First-principles data

According to RPBE on rescaled PBEsol geometries, the step along [001] on the (110) surface of W (space group Im-3m) (unreconstructed, one layer high, from the vicinal (210) surface with terraces 6.7 Å wide) (remark: the same calculation in r2SCAN+rVV10 missed its lab check) has a ledge formation energy per edge repeat unit of 871 meV and an E_step per unit length of 272.2 meV/Å.